Calculated properties

At the DFT-r2SCAN level, In2Mg6N(111) in Fm-3m (d_slab = 20.4 Å) shows a surface formation energy of 0.63 J/m^2.